* full-Heusler Fe2NbAl (space group Fm-3m): PBEsol, quasi-harmonic to first order mean linear thermal expansion at 300 K by PBEsol 6.9 10⁻⁶/K, mean linear thermal expansion from 300 to 1000 K by PBEsol 7.6 10⁻⁶/K, mean Grüneisen parameter at 300 K by PBEsol 1.59
* δ′-LiAl3 (space group Pm-3m): PBEsol, quasi-harmonic to first order mean linear thermal expansion at 300 K by PBEsol 18.9 10⁻⁶/K, mean Grüneisen parameter at 300 K by PBEsol 1.58